Calculated properties

InGaZnO₄ (amorphous), Ga atom (bonded to 4 O; 3.73 Å from the defect) at an O vacancy holding two H (charge +2; as one H on metal and a hydroxyl; the missing O was bonded to 1 In and 2 Ga; nearest metals Ga at 1.9 Å, Ga at 2.1 Å, In at 2.3 Å, Zn at 2.9 Å and Zn at 3.1 Å) by HSE06 on r2SCAN geometries (remark: such values missed their lab check; a learned potential made the glass; includes a lasting rearrangement of the glass; the sign means little, as η is near 1) → ⁷¹Ga quadrupolar coupling constant C_Q -6.9 MHz